Computed values

Q: What does DD-RSH-CAM give for Ta incorporated on the Cd sublattice in ordered Mg0.75Cd0.25Te [P-43m, #215] (alloy with an ordered atomic arrangement)?
A: The shortest Ta–Te separation, defect charge +3 is 2.60 Å, the magnitude of the Ta displacement from its lattice site for defect charge +3 is 0.03 Å, the shortest Ta–Te separation, defect charge +1 is 2.76 Å, the magnitude of the Ta displacement from its lattice site for defect charge +1 is 0.01 Å, the shortest Ta–Te separation, defect charge 0 is 2.79 Å and the magnitude of the Ta displacement from its lattice site for defect charge 0 is 0.10 Å.